Simulation summary

r2SCAN run on orthorhombic MgMoB4 [Pbam] (remark: −1.26 eV on another face) finished: H adsorption energy (r2SCAN) = -0.93 eV
r2SCAN run on tetragonal Mn5Rh4Au4Sn (001) surface [P4/nmm] finished: H adsorption energy (r2SCAN) = 0.04 eV, O adsorption energy (r2SCAN) = 1.69 eV, difference in adsorption energies (H minus O) at the r²SCAN level = -1.65 eV